Calculated properties

| crystal | symmetry | system | method | result |
|---|---|---|---|---|
| triclinic TiInSBr$_5$ | P$\bar{1}$ | (001) surface plane | the study of adsorption in HSE06 (starting from r2SCAN+rVV10's structures) | E$_{ad}$ of H using HSE06 -0.07 eV |
| orthorhombic GaIrY | Pnma | - | DFT-r2SCAN | volume 18.9 Å³/atom |
| tetragonal NiFeNb$_2$Si$_2$ | I$\bar{4}$2d | - | DFT-r2SCAN | volume 14.8 Å³/atom |
| hexagonal RhScP | P$\bar{6}$2m | (11$\bar{2}$1) surface plane | RPBE | E$_{ads}$(dissociated CH$_4$, adjacent fragments, RPBE) 0.29 eV |
| trigonal sodium hexafluoroplumbate (Na$_2$PbF$_6$) | P$\bar{3}$1m | - | DFT-HSE06 | calculated min. direct gap 5.51 eV |
| CaBe2Ge2-type HoIr<sub>2</sub>Si<sub>2</sub> | - | - | DFT-r2SCAN | density 12.24 g/cm³; energy relative to competing phases 29 meV atom⁻¹; D(E$_F$) 0.43 per eV per atom |
| Si: silicon with 3 C, 1 O and 1 H added, in charge state −1, structure 0299fc | - | - | Our DFT code (PBEsol) | energy difference ΔE with respect to the starting configuration -1.61 eV |
| Sc2TcCo | Fm-3m | - | DFT-r2SCAN | largest atom-resolved magnetic moment 1.36 μB; spontaneous magnetization 0.00 T; spin polarization ratio at the Fermi energy (absolute value) 0.0 %; energy advantage of parallel spin alignment over the best alternative arrangement -175 meV per magnetic atom |
| H2N–Si(O)–O–Si–OH dimers at +1% strain | - | - | Quantum ESPRESSO (PBE, equivalent core) | nitrogen 1s binding-energy shift ΔE$_B$ 0.45 eV; ΔE$_B$(Si 2p) of the left atom 2.08 eV |
| Ca impurity in Ga$_{31}$In$_5$N$_{36}$ | - | - | HSE06 level and multiphonon plus radiative capture, with detailed balance | DLTS peak temperature T$_m$ 290 K |
| −1.2%-strained (111)-oriented diamond with a mixed 2:1 fluorine/hydrogen termination | - | - | Our DFT code (LDA) | ΔE of the grafting reaction 0.632 eV per site; ionization potential 6.67 eV; E$_{ea}$ 2.52 eV |
| rhombohedral mercury titanate (HgTiO$_3$) | R$\bar{3}$c | - | DFT-HSE06 | calculated VBM–CBM gap 2.79 eV |